bare GaN(10-10), W atom (bonded to 6 F, and to N of the surface) of intact adsorbed WF6, coverage 1.01 per nm² by r2SCAN+rVV10 (remark: partly dissociated, with a bond stretched by over 18%) -> shortest W–F bond length 1.84 Å, longest W–F bond 2.17 Å, W–N bond length to the surface 1.93 Å, height h above the top non-H atom of the adsorbate-free slab 2.0 Å
hydroxylated (111) surface of bixbyite-type In₂O₃ with a bridging OH coverage of 3.4 nm⁻², W atom (in F5W; bonded to 5 F, and to O of the surface) of the adsorbed product of the step O-H* + WF6 → O-WF5* + HF, coverage 0.56 per nm² by r2SCAN+rVV10 (remark: the product may have lower forms) -> shortest W–F bond length 1.84 Å, longest W–F bond 1.93 Å, W–O bond length to the surface 1.75 Å, height h above the top non-H atom of the adsorbate-free slab 1.8 Å